Pm-3m LaPb3(111) deposited on P21/c Ag2SiS3(10-1) by r2SCAN+rVV10 (remark: this method failed a lab check: work of separation) => W_sep 0.49 J/m²